DFT results

Within r2SCAN, the Rh-H pair (Rh on Cu's site and interstitial H) in Cu (No. 225) (108-site supercell, 4.00 Å apart, sharing 1 host neighbour, H beside 6 Cu) (remark: not checked against measurements) is found to have a binding energy (positive if they attract) of 0.027 eV.